Q: What does r2SCAN give for YSc2Ru in Immm?
A: The ρλ along the worst axis is 23.8 ×10⁻¹⁶ Ω m².